Within TM, the (100) surface of CsNa2TaS4 (I-42m) (3.6 Å film) is found to have an electron affinity χ of 3.05 eV.
Within HSE03, the (010) surface of MgLu2TiO6 (magnesium lutetium titanium oxide) (P21/c) (d_slab = 8.3 Å) is found to have an IP of 6.81 eV.
The (11-20) surface of IrCo3 (P-6m2) (6.4 Å film) was studied in hybrid DFT (HSE06), where its vacuum work function equals 4.49 eV.
TaCrP (tantalum chromium phosphide) (P-62m) was studied in optB88-vdW, where its average DOS within approximately ±0.4 eV of the Fermi level equals 0.731 states/eV per atom, its spin polarization near the Fermi level equals 11.29 % and its highest spin magnetic moment among all atomic sites equals 0.183 μB.
The (100) surface of CaAu2Si2 (calcium gold silicide) (I4/mmm) (d_slab = 8.6 Å) was studied in hybrid DFT (HSE06) (remark: doubtful: it includes the strain energy of another functional's geometry), where its surface energy equals 0.96 J/m^2.
Within MN15, W substituting for Nb in Cs5Nb2S4Cl9 (Immm) (1 in 4) is found to have a net spin magnetic moment per cell of 1 μB and a highest spin magnetic moment among all atomic sites of 0.443 μB.
intermetallic Ti3MoCu2 (P4/mmm) was studied in EAM (force field) (remark: doubtful: it relaxed to a cell whose proportions differ from the given one's by over 8%), where its wavenumber of the lowest-lying optical phonon at the Brillouin zone centre (negative if imaginary) equals 113.1 1/cm.
Within DFT (r2SCAN), a neutral Hf interstitial (Hf_i) in intermetallic HfZr2Pd (P4/mmm) (32-atom supercell) is found to have a maximum atomic displacement in the host lattice of 1.283 Å.
Fe8GaSn5Ge2 (iron gallium tin germanide) (I4/mmm) was studied in DFT (r2SCAN), where its formation energy from the elements equals 0.52 eV atom⁻¹.
Co4NiCu2 (R-3m) was studied in DFT-PBEsol (remark: without LO-TO splitting), where its ω_max(Γ) equals 296 1/cm.
Within DFT (r2SCAN), intermetallic Co7Cu3 (P-6m2) is found to have an average DOS within approximately ±0.4 eV of the Fermi level of 0.682 states/eV per atom, a spin polarization near the Fermi level of -60.66 % and a highest spin magnetic moment among all atomic sites of 1.817 μB.
Zn substituting for Ag in La5AgSn2 (I4/mmm) (1 in 4) was studied in OFR2, where its average DOS within approximately ±0.4 eV of the Fermi level equals 1.089 states/eV per atom.
Within DFT-PBEsol, V substituting for Ge in Tl2GeSe3 (P-1) (1 in 6) is found to have a substitutional energy of -0.71 eV.
A Cd atom occupying a Si lattice site (CdSi) in C54 TiSi2 (Fddd) (dopant: Cd, 25%) was studied in WC, where its average DOS within approximately ±0.4 eV of the Fermi level equals 0.754 states/eV per atom.
RbTlIn2Cl4 (rubidium thallium indium chloride) (P2/m) was studied in optB88-vdW (remark: doubtful), where its reciprocal of the direction-averaged inverse hole effective mass equals 0.433 m_0.
P substituting for S in MgZn3STe3 (Amm2) (1 in 4) was studied in DFT (LDA) (remark: doubtful: it includes the strain energy of another functional's geometry), where its substitutional energy equals 1.70 eV.
Neutral Pd on the Cr site (PdCr) in intermetallic CrPd9Cu2 (P4/mmm) (48-atom supercell, referenced to the pure elements) was studied in DFT-PBEsol (remark: not the ground state), where its formation energy E_f equals 0.16 eV.
Pd substituting for Ru in Ca2RuIr3Si4 (P-4m2) (1 in 4) was studied in MS0 (remark: doubtful: it includes the strain energy of another functional's geometry), where its substitutional energy equals -0.51 eV.
Within BEEF-vdW, a Sn atom occupying a Sc lattice site (SnSc) in ScAlO3 perovskite (1 of 8 replaced) (remark: doubtful: it includes the strain energy of another functional's geometry) is found to have a substitutional energy of 6.80 eV.
RbBeF3 (P212121) was studied in r2SCAN+D3(BJ), where its me* equals 0.56 m_0.
the (10-11) intermetallic Mo6Ni7 surface (R-3m) (d_slab = 4.0 Å) was studied in DFT-PBEsol, where its surface energy equals 2.97 J/m^2.
The (10-10) surface of Ba2Mg6Sn3 (P-62m) (22.7 Å film) was studied in SevenNet-l3i5 (machine-learned potential), where its surface energy equals 0.44 J/m^2.
intermetallic La2Rh2In (P4/mbm) was studied in DFT (LDA) (remark: doubtful), where its average DOS within approximately ±0.2 eV of the Fermi level equals 0.582 states/eV per atom.
Within hybrid DFT (HSE06), CeRh3B (cerium rhodium boride) (Pm-3m) (remark: doubtful: the average over energy may be far from the value at the Fermi level itself, and can even change the other way) is found to have an average DOS within approximately ±0.4 eV of the Fermi level of 1.301 states/eV per atom.
Within hybrid DFT (HSE06), intermetallic Pd4Cu3In2 (C2/m) is found to have a transverse wave speed cT in a polycrystalline solid of 1.772 km s⁻¹ and a θD^el of 241.0 K.
Within SevenNet-0 (machine-learned potential), a Ni atom occupying an Au lattice site (NiAu) in intermetallic CrPt6Au (P4/mmm) (1 of 4 replaced) is found to have a substitutional energy of -0.17 eV.
Within hybrid DFT (HSE06), the (010) surface of Hf6CN5 (Cmmm) (6.8 Å film) is found to have a calculated band gap of 0.00 eV.
Within DFT-PBEsol, VMnCoSi (vanadium manganese cobalt silicide) (F-43m) is found to have a K0 of 260 GPa.
Within DFT-PBEsol, Se substituting for As in BaAg4As2 (P42/mnm) (1 in 8) is found to have a substitutional energy of -0.65 eV.
Mn substituting for V in B2 VRu (Pm-3m) (1 in 16) was studied in PET-OMat-S (machine-learned potential), where its substitutional energy equals -0.07 eV.
Zr2Ti2Cr3N7 (R3m) was studied in DFT (r2SCAN), where its average DOS within approximately ±0.4 eV of the Fermi level equals 0.259 states/eV per atom, its spin polarization near the Fermi level equals -23.70 % and its highest spin magnetic moment among all atomic sites equals 2.501 μB.
Within N12, the (010) surface of Li3OsO4 (lithium osmium oxide) (C2/m) (d_slab = 5.8 Å) (remark: not the ground state; doubtful: it includes the strain energy of another functional's geometry) is found to have a surface energy of 1.10 J/m^2.